Calculated properties

ZrPdS4 in No. 10, +1.2% biaxial strain parallel to (100)
functional: r2SCAN+rVV10
theoretical smallest valence-to-conduction band gap at the same k-point: 0.674 eV

InB5N6 in R32
functional: HSE06@PBE
theoretical smallest valence-to-conduction band gap at the same k-point: 4.593 eV